Formula & System & Functional & Remark & Result \\
\hline
In-Ga-O in the amorphous phase (In:Ga at. ratio 3:1) & In atom (bonded to 5 O at 2.02 to 2.34 Å), defect-free, quenched sample 1 & LAK on r2SCAN geometries & such values missed their lab check, which had only other elements; a learned potential made the glass & QCC C_Q for In-115 -169 MHz \\
InGaZnO$_4$ in the amorphous phase & In atom (bonded to 5 O; 3.82 Å from the defect) at interstitial H (charge +1; as a hydroxyl; nearest metals Zn at 2.3 Å, Zn at 2.3 Å, Zn at 2.5 Å, In at 2.6 Å and Ga at 2.9 Å) & DFT-r2SCAN & such values missed their lab check, which had only other elements; a learned potential made the glass & QCC C_Q for In-115 -187 MHz; η$_Q$ 0.50 \\